Simulation summary

Calculations on an In atom (bonded to 4 O; 3.37 Å from the defect) at interstitial H (charge -1; as H on metal; nearest metals Zn at 1.7 Å, Zn at 1.8 Å, In at 3.1 Å, In at 3.4 Å and Zn at 3.7 Å) in a-InGaZnO4 (low density, 5.24 g/cc) with LAK on r²SCAN geometries (remark: such values missed their lab check, which had only other elements; a learned potential made the glass; the structure isn't a minimum in HSE06; usually not the lowest form at this charge; includes a lasting rearrangement of the glass) yield a quadrupole coupling constant C_Q of ¹¹⁵In of -329 MHz.